Relaxed structures from a DFT study of Fe at the Σ5 (210)[001] symmetric tilt grain boundary in bcc Mo

They can include metastable forms and reference structures, such as a clean host or a free molecule. Learned potentials proposed many of the starting structures, and made any amorphous part.

A slab (FeMo145, net moment 2.8 μB), relaxed in r2SCAN with the first 21 atoms held:
146
Lattice="12.6031 0 0 0 7.0453 0 0 0 38.36" pbc="T T F"
Mo 2.376 6.385 17.696
Mo 5.518 6.445 17.735
Mo 8.611 6.407 17.716
Mo 11.773 6.369 17.674
Mo 0.765 4.234 18.107
Mo 3.894 4.19 18.112
Mo 7.087 4.167 18.13
Mo 10.257 4.192 18.113
Mo 11.947 1.785 18.876
Mo 1.913 1.766 19.008
Mo 9.458 1.677 19.153
Mo 4.397 1.759 19.28
Mo 6.964 1.787 19.431
Mo 2.398 4.194 20.187
Mo 5.528 4.236 20.19
Mo 8.638 4.195 20.188
Mo 11.805 4.174 20.171
Mo 0.776 6.447 20.563
Mo 3.915 6.391 20.597
Mo 7.118 6.372 20.633
Mo 10.282 6.41 20.575
Fe 5.537 4.919 6.529
Mo 8.563 4.851 6.502
Mo 0.763 2.689 7.144
Mo 3.962 2.804 7.137
Mo 7.077 2.849 7.094
Mo 10.158 2.855 7.11
Mo 5.479 0.736 7.709
Mo 2.329 0.785 7.709
Mo 8.669 0.802 7.714
Mo 11.806 0.778 7.712
Mo 10.205 5.648 8.332
Mo 0.759 5.74 8.415
Mo 3.92 5.683 8.365
Mo 7.099 5.652 8.358
Mo 2.346 3.548 9.035
Mo 11.797 3.553 9.039
Mo 5.489 3.538 9.085
Mo 8.644 3.531 9.122
Mo 0.771 1.422 9.799
Mo 3.907 1.411 9.786
Mo 7.062 1.401 9.787
Mo 10.231 1.415 9.774
Mo 2.331 6.348 10.462
Mo 5.48 6.347 10.5
Mo 11.803 6.348 10.459
Mo 8.655 6.35 10.493
Mo 0.769 4.237 11.175
Mo 3.912 4.241 11.187
Mo 7.064 4.247 11.215
Mo 10.224 4.244 11.185
Mo 2.347 2.127 11.892
Mo 5.495 2.132 11.904
Mo 8.637 2.127 11.912
Mo 11.793 2.13 11.887
Mo 0.77 0.014 12.58
Mo 3.926 0.016 12.6
Mo 7.065 0.023 12.628
Mo 10.211 0.019 12.593
Mo 2.348 4.964 13.302
Mo 5.496 4.953 13.328
Mo 8.637 4.957 13.319
Mo 11.793 4.963 13.297
Mo 7.066 2.849 14.028
Mo 0.767 2.856 13.962
Mo 3.921 2.851 13.999
Mo 10.214 2.855 13.981
Mo 2.351 0.713 14.714
Mo 5.495 0.711 14.734
Mo 8.632 0.708 14.724
Mo 11.792 0.712 14.698
Mo 0.769 5.673 15.414
Mo 3.923 5.68 15.44
Mo 10.214 5.675 15.431
Mo 7.065 5.686 15.472
Mo 5.486 3.545 16.11
Mo 8.658 3.547 16.099
Mo 11.808 3.549 16.07
Mo 2.325 3.554 16.084
Mo 0.763 1.405 16.668
Mo 10.238 1.411 16.701
Mo 3.875 1.42 16.771
Mo 7.081 1.433 16.867
Mo 11.807 1.435 21.444
Mo 2.418 1.423 21.524
Mo 5.528 1.41 21.633
Mo 8.655 1.415 21.606
Mo 0.802 3.543 22.181
Mo 7.088 3.55 22.226
Mo 3.968 3.557 22.212
Mo 10.234 3.552 22.196
Mo 11.829 5.687 22.836
Mo 2.368 5.683 22.859
Mo 5.521 5.677 22.888
Mo 8.68 5.679 22.877
Mo 0.795 0.712 23.564
Mo 3.939 0.713 23.582
Mo 7.102 0.715 23.604
Mo 10.263 0.71 23.569
Mo 2.369 2.857 24.297
Mo 5.522 2.864 24.341
Mo 8.679 2.86 24.327
Mo 11.828 2.855 24.279
Mo 0.795 4.949 24.96
Mo 3.942 4.965 24.992
Mo 7.101 4.963 24.993
Mo 10.257 4.96 24.982
Mo 2.364 0.03 25.695
Mo 5.521 0.027 25.722
Mo 8.682 0.026 25.715
Mo 11.832 0.03 25.681
Mo 0.796 2.136 26.387
Mo 3.942 2.125 26.401
Mo 7.101 2.133 26.417
Mo 10.257 2.124 26.395
Mo 2.371 4.256 27.1
Mo 5.529 4.256 27.125
Mo 8.672 4.254 27.119
Mo 11.826 4.254 27.093
Mo 0.796 6.349 27.772
Mo 7.101 6.347 27.824
Mo 3.958 6.353 27.829
Mo 10.241 6.351 27.822
Mo 2.376 1.41 28.537
Mo 5.535 1.427 28.535
Mo 8.666 1.426 28.53
Mo 11.822 1.409 28.532
Mo 0.798 3.534 29.183
Mo 3.951 3.528 29.198
Mo 10.248 3.528 29.193
Mo 7.1 3.571 29.246
Mo 2.378 5.657 29.972
Mo 5.527 5.7 29.958
Mo 8.673 5.699 29.954
Mo 11.82 5.656 29.968
Mo 0.797 0.772 30.572
Mo 3.967 0.806 30.61
Mo 7.1 0.769 30.575
Mo 10.231 0.805 30.605
Mo 5.474 2.875 31.193
Mo 8.726 2.874 31.19
Mo 2.351 2.886 31.273
Mo 11.846 2.884 31.27
Mo 3.909 4.894 31.801
Mo 10.29 4.895 31.797
Mo 0.795 4.778 31.855

A slab (FeMo145, net moment 2.9 μB), relaxed in r2SCAN with the first 21 atoms held:
146
Lattice="12.6031 0 0 0 7.0453 0 0 0 38.36" pbc="T T F"
Mo 2.376 6.385 17.696
Mo 5.518 6.445 17.735
Mo 8.611 6.407 17.716
Mo 11.773 6.369 17.674
Mo 0.765 4.234 18.107
Mo 3.894 4.19 18.112
Mo 7.087 4.167 18.13
Mo 10.257 4.192 18.113
Mo 11.947 1.785 18.876
Mo 1.913 1.766 19.008
Mo 9.458 1.677 19.153
Mo 4.397 1.759 19.28
Mo 6.964 1.787 19.431
Mo 2.398 4.194 20.187
Mo 5.528 4.236 20.19
Mo 8.638 4.195 20.188
Mo 11.805 4.174 20.171
Mo 0.776 6.447 20.563
Mo 3.915 6.391 20.597
Mo 7.118 6.372 20.633
Mo 10.282 6.41 20.575
Mo 5.481 4.863 6.5
Mo 8.651 4.862 6.497
Mo 0.768 2.693 7.139
Mo 3.972 2.866 7.113
Mo 7.067 2.87 7.06
Mo 10.162 2.868 7.109
Mo 2.329 0.793 7.702
Mo 5.486 0.787 7.721
Mo 8.65 0.786 7.716
Mo 11.809 0.794 7.699
Mo 7.067 5.639 8.32
Mo 3.933 5.658 8.335
Mo 10.203 5.659 8.33
Mo 0.767 5.75 8.42
Mo 2.341 3.553 9.048
Mo 11.796 3.555 9.044
Mo 5.494 3.531 9.12
Mo 8.642 3.53 9.116
Mo 0.768 1.428 9.794
Mo 3.904 1.417 9.778
Mo 7.067 1.399 9.782
Mo 10.232 1.417 9.771
Mo 2.331 6.35 10.459
Mo 5.479 6.35 10.503
Mo 8.656 6.35 10.497
Mo 11.806 6.35 10.455
Mo 0.767 4.241 11.176
Mo 3.912 4.249 11.189
Mo 10.224 4.249 11.18
Mo 7.067 4.251 11.216
Mo 2.347 2.129 11.891
Mo 5.497 2.129 11.915
Mo 8.637 2.128 11.91
Mo 11.792 2.128 11.886
Mo 0.77 0.018 12.575
Mo 3.926 0.021 12.603
Mo 7.066 0.027 12.628
Mo 10.208 0.021 12.59
Mo 2.347 4.964 13.306
Mo 5.496 4.954 13.329
Mo 8.637 4.955 13.322
Mo 11.793 4.964 13.296
Mo 0.768 2.857 13.96
Mo 3.921 2.855 13.999
Mo 7.067 2.85 14.026
Mo 10.214 2.857 13.978
Mo 2.351 0.713 14.714
Mo 5.496 0.711 14.736
Mo 8.633 0.708 14.724
Mo 11.792 0.713 14.699
Mo 0.769 5.675 15.411
Mo 3.923 5.681 15.441
Mo 10.214 5.675 15.427
Mo 7.065 5.685 15.47
Mo 5.485 3.545 16.111
Mo 8.659 3.547 16.103
Mo 2.324 3.555 16.086
Mo 11.808 3.551 16.071
Mo 0.764 1.406 16.666
Mo 10.239 1.411 16.7
Mo 3.874 1.421 16.77
Mo 7.082 1.432 16.865
Mo 11.808 1.435 21.443
Mo 2.418 1.423 21.524
Mo 5.529 1.409 21.633
Mo 8.656 1.414 21.605
Mo 0.803 3.543 22.18
Mo 7.088 3.549 22.227
Mo 3.967 3.558 22.214
Mo 10.235 3.553 22.198
Mo 11.83 5.687 22.836
Mo 2.368 5.682 22.86
Mo 5.522 5.676 22.887
Mo 8.679 5.678 22.876
Mo 0.795 0.713 23.565
Mo 3.94 0.712 23.582
Mo 7.102 0.714 23.607
Mo 10.263 0.71 23.569
Mo 2.37 2.855 24.297
Mo 5.524 2.862 24.34
Mo 8.678 2.858 24.326
Mo 11.829 2.853 24.279
Mo 0.795 4.949 24.96
Mo 3.944 4.966 24.997
Mo 7.102 4.96 24.994
Mo 10.256 4.961 24.986
Mo 2.365 0.028 25.695
Mo 5.523 0.025 25.721
Mo 8.682 0.023 25.713
Mo 11.832 0.027 25.68
Mo 0.797 2.14 26.397
Mo 3.943 2.123 26.398
Mo 7.102 2.135 26.419
Mo 10.256 2.122 26.392
Mo 2.372 4.254 27.101
Mo 5.529 4.252 27.127
Mo 8.674 4.251 27.121
Mo 11.826 4.253 27.093
Mo 7.101 6.345 27.822
Mo 0.796 6.351 27.77
Mo 3.962 6.357 27.832
Mo 10.238 6.355 27.824
Mo 2.373 1.412 28.53
Mo 5.535 1.419 28.538
Mo 8.667 1.418 28.533
Mo 11.826 1.411 28.524
Mo 3.949 3.527 29.188
Mo 10.252 3.526 29.183
Mo 0.799 3.55 29.211
Mo 7.1 3.57 29.253
Mo 2.39 5.67 29.948
Mo 11.81 5.668 29.944
Mo 5.525 5.673 29.975
Mo 8.676 5.672 29.971
Mo 0.798 0.726 30.587
Mo 3.966 0.83 30.619
Mo 7.101 0.758 30.561
Mo 10.234 0.829 30.613
Mo 2.355 2.853 31.233
Mo 5.473 2.859 31.205
Mo 8.727 2.857 31.202
Mo 11.844 2.85 31.23
Mo 3.865 4.851 31.794
Mo 10.337 4.851 31.79
Fe 0.796 4.966 31.803
